First-principles data

A surface Hf atom (bonded to 6 O, and to Cl of the adsorbate; 1.4 Å below the adsorbate-free surface's top heavy atom) beside intact adsorbed SiMe2Cl2 on amorphous HfO2 with 6.7 OH per nm² (coverage 0.84 per nm²) was studied in r²SCAN ΔSCF on r²SCAN+rVV10 geometries (remark: its lab check passed, but had no case like this; one small patch, and a learned potential made the glass; at best metastable, as a reacted form is lower; a bond of the surface opens; less sure for a transition metal in a compound), where its ΔBE(Hf 4f7/2) vs. the substrate peak equals 0.71 eV, its Hf 4f7/2 XPS shift due to initial-state effects, measured from the substrate's own peak equals 0.47 eV and its Hf 4f7/2 core-level shift from the substrate line (final-state part only) equals 0.24 eV.